compound	method	remark	change in surface stress [N/m]
(2/3 ML H + 1/3 ML I)/Si(111) under an applied strain of −3%	PBEsol	counted from the hydrogen-terminated face	0.0957
⅔ H + ⅓ F on diamond (111) at −1% strain	LDA	counted from the hydrogen-terminated face	0.155